Computed values

## Y6BS5 in C2/m, (010) surface, 11.6 Å film
HSE06 hybrid DFT results
work function: 2.3 eV

## hexagonal CaPd$_{12}$ in P6/mmm
r2SCAN meta-GGA results
lattice constant a: 5.229 Å
lattice constant c: 9.032 Å